Simulation summary

antiperovskite Mn3PdN was studied in PBEsol (remark: not the ground state), where its net moment equals 1.75 μB/atom. PbSbAsO6 (P312) (-1% biaxial strain in the (0001) plane) was studied in HSE06@PBE, where its calculated smallest direct gap equals 3.757 eV. EuGeN2 (P3m1) (+2.4% uniaxial strain along [1-100], other dimensions held) was studied in MACE-MPA-0 (machine-learned potential) (remark: doubtful: it relaxed to a cell whose proportions differ from the given one's by over 8%), where its energy relative to the unstrained cell equals 3.249 meV/atom and its uniaxial stress, positive in tension equals 2.531 GPa. SnGeS3Se (P1) was studied in rSCAN, where its energy of formation equals -0.40 eV/atom.